Calculated properties

With r2SCAN, we obtain for tetragonal PdAuIn2 (P4/mmm) (P = 10 GPa) a lowest optical phonon at the zone centre (negative if imaginary) of 72.21 cm⁻¹.
Calculations on trigonal Mg2Zn2SSe3 (P3m1) with r2SCAN yield a lowest optical phonon at the zone centre (negative if imaginary) of 40.58 cm⁻¹.
With optPBE-vdW, we obtain for antiperovskite Ca3SnO (Pm-3m) (+0.75% biaxial strain in the (110) plane) a lowest optical phonon at the zone centre (negative if imaginary) of 104.9 cm⁻¹.
Calculations on cubic Rh2ZnAl (Fm-3m) (under uniaxial strain of +1% in the [001] direction) with HSE06 yield a lowest optical phonon at the zone centre (negative if imaginary) of 201.9 cm⁻¹.
With BEEF-vdW, we obtain for orthorhombic BiF3 (Cmcm) a lowest optical phonon at the zone centre (negative if imaginary) of 33.74 cm⁻¹.
With PBEsol, we obtain for Sb2Se5 (Fdd2) a lowest optical phonon at the zone centre (negative if imaginary) of 10.64 cm⁻¹.
With HSE06, we obtain for SrIn5 (P6/mmm) (+1.12% shear strain between [11-20] and [0001]) a lowest optical phonon at the zone centre (negative if imaginary) of 39.12 cm⁻¹.
With PBEsol, we obtain for trigonal Hg6SSe4Te (P3m1) (remark: metallic, and in good metals electrons carry most of the heat; the lattice part leaves out scattering by electrons, so may be too high) a lowest optical phonon at the zone centre (negative if imaginary) of 15.01 cm⁻¹, a mean lattice thermal conductivity at 300 K of 0.515 W/(m K), a lattice thermal conductivity across the c axis at 300 K of 0.499 W/(m K) and a mean lattice thermal conductivity at 300 K with a single isotope of each element of 0.516 W/(m K).
Calculations on NiAs-type ScTe (+3% uniaxial deformation along [11-20], cell otherwise fixed) with PET-MAD-S 1.6 (machine-learned potential) yield a lowest optical phonon at the zone centre (negative if imaginary) of 113.3 cm⁻¹.
Calculations on monoclinic Mg2CdZnTe4 (Cm) (under uniaxial strain of -1.5% in the [010] direction) with PBEsol yield a lowest optical phonon at the zone centre (negative if imaginary) of 32.03 cm⁻¹, a mean electronic relative permittivity of 7.012 and a long-wavelength refractive index (mean over directions) of 2.648.
Calculations on trigonal Al4N3P (P3m1) (P = 6 GPa) with PBEsol yield a lowest optical phonon at the zone centre (negative if imaginary) of 89.30 cm⁻¹.
With r2SCAN, we obtain for tetragonal MgCdTe2 (P-4m2) ((001) plane strained biaxially by +3%) a lowest optical phonon at the zone centre (negative if imaginary) of 49.49 cm⁻¹, a mean lattice thermal conductivity at 300 K of 6.514 W/(m K), a lattice thermal conductivity across the c axis at 300 K of 6.957 W/(m K), a lattice thermal conductivity along the c axis at 300 K of 5.628 W/(m K) and a mean lattice thermal conductivity at 300 K with a single isotope of each element of 6.700 W/(m K).